First-principles data

We ran LAK on r2SCAN geometries on an In atom (with a share of the trapped electrons; neighbours O at 2.19, 2.21, 2.31 and 2.31 Å; nearest metal In at 2.83 Å; 3.45 Å from the defect) at interstitial H (charge -1; as a hydroxyl; nearest metals Ga at 2.5 Å, In at 2.7 Å, Zn at 3.0 Å, In at 3.4 Å and In at 3.5 Å) in amorphous InGaZnO4 quenched at 270 K/ps (remark: such values missed their lab check, which had only other elements; a learned potential made the glass; it may ionize in a larger cell; metals trap two of the electrons, and in HSE06 such forms are almost never as stable as charge +1; the sign means little, as η is near 1) and found that its C_Q(¹¹⁵In) is -207 MHz and its η (EFG) is 0.81.